Calculated properties

compound & case & functional & remark & standard deviation of the full EPR spectrum due to In, Ga and H hyperfine splittings [mT] & second-moment width √M2 of the full In, Ga and H ESR hyperfine envelope omitting the nucleus with the largest share of M2 [mT] & spin participation ratio (as a fraction of a cell of about 170 atoms) \\
\hline
melt-quenched amorphous InGaZnO4 (quench rate 270 K/ps) & O vacancy holding one H (charge 0; as H on metal; the missing O was bonded to 2 In and 1 Zn; nearest metals In at 1.8 Å, In at 2.0 Å, In at 2.6 Å, Ga at 3.2 Å and Ga at 3.3 Å) & r²SCAN & not checked against measurements; a learned potential made the glass; this form is never the stable one in HSE06 & 437.0 & 54.1 & 0.039 \\